Simulation summary

Task: estimate the MACE-MPA-0 (machine-learned potential) result for TaMo2C2 (tantalum molybdenum carbide) (C2/m, monoclinic).
Answer: V/N 11.9 A^3/atom